We ran MACE-MPA-0 (machine-learned potential) on K3CeAs2S8 (space group P21/c) and found that its energy of formation is -0.9 eV/atom.

When Pb2CdSnS4 (space group Cmmm) is calculated with r2SCAN meta-GGA, the theoretical band gap is 0.2 eV.

We ran DFT-LDA on Nb2PbS6 (space group #162) (on the lattice of PbRu2S6) and found that its density of states within about 0.2 eV of the Fermi level is 0.554 states/eV per atom.

We ran LAK on CoTiSi (space group #189) and found that its density of states within about 0.2 eV of the Fermi level is 0.623 states/eV per atom.

We ran PET-OMat-S (machine-learned potential) on iron diboride (FeB2) (space group #191) (on the lattice of TaB2) and found that its lowest optical phonon at the zone centre (negative if imaginary) is 157.5 cm⁻¹.

When Fe2CuAuO4 (space group #187) is calculated with SevenNet-l3i5 (machine-learned potential) (remark: without LO-TO splitting), the top optical phonon is 610 cm-1.

When AgYO2 (space group #194) is calculated with r2SCAN-L (remark: doubtful), the hole mass (harmonic mean over directions) is 1.749 m_e.

We ran HSE06+D3(BJ) on InSiTe3 (space group #162) and found that its theoretical band gap is 1.0 eV.

We ran MVS on α-cristobalite GeO2 (space group P41212) and found that its mean electron mass is 0.45 m_e.

When SnSi5N8 (space group Pm) is calculated with PET-OMat-S (machine-learned potential) (remark: without LO-TO splitting), the top optical phonon is 1065 cm-1.

When γ-trisilicon tetranitride (space group #227) (+3% biaxial strain in the (111) plane) is calculated with GGA-PBEsol, the onset of strong absorption (10 per μm) is 5.273 eV, the reflectance at 589 nm is 17.39 %, the refractive index at 589 nm is 2.431, the extinction coefficient at 589 nm is 0.000, the refractive index at 193 nm is 3.248 and the extinction coefficient at 193 nm is 0.612. As measured, unstrained Si3N4 (phase not stated) has a refractive index of 2.1 (single crystal, 298 K, bulk crystalline).

When AlCoCuMn (space group #216) is calculated with r2SCAN+rVV10, the volume is 12 Å³/atom.

We ran GAM on ordered In0.2Ga0.2Al0.6Sb (space group #8) (+0.8% biaxial strain in the (001) plane) and found that its volume is 33 Å³/atom.

When anti-NiAs-type niobium(III) nitride (+2.25% shear strain between [0001] and [1-100]) is calculated with GGA-PBEsol, the density of states within about 0.2 eV of the Fermi level is 0.208 states/eV per atom, the mean Fermi velocity is 4.697 10⁵ m/s, the energy relative to the unstrained cell is 3.492 meV/atom and the shear stress is 4.769 GPa.

We ran HSE06 hybrid DFT on Pt5ScSb (space group #123) and found that its energy of formation is -1.0 eV/atom.

We ran PBEsol+DMFT on Zr3CoSi3 (space group C2/m) and found that its largest lasting moment of a d shell in the paramagnet is 0.209 μB, its largest instantaneous moment of a d shell is 1.395 μB and its mass enhancement of the quasiparticles is 1.168.